Computed values

formula	symmetry	functional	remark	result
Co3YSi	R-3m, No. 166	DFT (r2SCAN)	-	largest atomic magnetic moment 1.99 μB; volume magnetization μ0M 0.13 T; magnitude of the spin polarization at the Fermi level 2 %; energy change from FM to the most stable non-FM ordering -5 meV per magnetic atom
Mo3S7	Cmcm, No. 63	r²SCAN+rVV10	-	theoretical density 4.26 g/cm^3; signed distance to the hull of all other phases (positive above) 273 meV atom⁻¹; cohesive energy 4.57 eV atom⁻¹; total DOS at the Fermi energy 0.05 per eV per atom
BiAu8	P4/nmm, No. 129	DFT (r2SCAN)	-	net spin moment 0.00 Bohr magnetons per atom
HfGaAuO3	P21/c, No. 14	r²SCAN+rVV10	-	theoretical density 10.35 g/cm^3; signed distance to the hull of all other phases (positive above) 58 meV atom⁻¹; cohesive energy 6.17 eV atom⁻¹; total DOS at the Fermi energy 0.07 per eV per atom
Sc3O4	P-3m1, No. 164	DFT (r2SCAN)	the magnetic order is undecided	largest atomic magnetic moment 0.12 μB; volume magnetization μ0M 0.07 T; magnitude of the spin polarization at the Fermi level 26 %
CuLi5O3	Cccm, No. 66	hybrid DFT (HSE06)	-	theoretical bandgap energy 3.27 eV
MnPd8	I4/mmm	DFT (r2SCAN)	-	largest atomic magnetic moment 4.18 μB; volume magnetization μ0M 0.59 T; magnitude of the spin polarization at the Fermi level 25 %; energy change from FM to the most stable non-FM ordering 53 meV per magnetic atom
Y2Mn2O3S2	I4/mmm	DFT (r2SCAN)	-	mean atomic volume 15.5 Å3/atom
SiS	C2/c	diffusion Monte Carlo on cohesion (with LDA's fixed nodes, against r²SCAN+rVV10)	-	change in cohesive energy on going from DFT to diffusion QMC -0.14 eV atom⁻¹
Li5N	C2/c, No. 15	DFT (r2SCAN)	-	theoretical density 0.83 g/cm^3; signed distance to the hull of all other phases (positive above) 38 meV atom⁻¹; cohesive energy 2.37 eV atom⁻¹; total DOS at the Fermi energy 0.28 per eV per atom
WNbGaS5	Pm, No. 6	r²SCAN+rVV10	-	theoretical density 5.71 g/cm^3; signed distance to the hull of all other phases (positive above) 77 meV atom⁻¹; cohesive energy 5.15 eV atom⁻¹
TiInMn2Te5	P21/m, No. 11	r²SCAN+rVV10	-	formation energy from the elements -0.57 eV atom⁻¹
FeHfB2	Pnma, No. 62	DFT (r2SCAN)	-	modulus of rigidity 166 GPa; Young's modulus E 394 GPa
Ni2Ba3LiN3	Cccm, No. 66	DFT (r2SCAN)	-	mean atomic volume 19.5 Å3/atom
RhScFeMnO6	P3m1, No. 156	r²SCAN+U	-	energy gain ΔE of the lowest spin order identified, collinear or noncollinear, vs. the candidate's own order 15.7 meV per magnetic atom; noncollinear stabilization energy with the crystal structure held fixed 16.7 meV per magnetic atom; energy gain of noncollinear order over the lowest collinear state 0.0 meV per magnetic atom; noncoplanar energy gain ΔE vs. the lowest collinear or coplanar spin arrangement 0.0 meV per magnetic atom; EFM − E_min (minimum over collinear and non-collinear orders) 150 meV per magnetic atom; net magnetization per magnetic atom after relaxation of the spin directions 0.17 μB
La2HfO4	Cm	DFT (r2SCAN)	the magnetic order is undecided	largest atomic magnetic moment 0.16 μB; volume magnetization μ0M 0.02 T